Computed values

compound & case & functional & shortest bond from adsorbate N to surface Ir [Å] \\
\hline
NH$_{2}$ on Ir(111) with one fcc-hollow O per four surface Ir atoms in a (2×2) arrangement & coverage 0.98 per nm², intact & rev-vdW-DF2 & 2.06 \\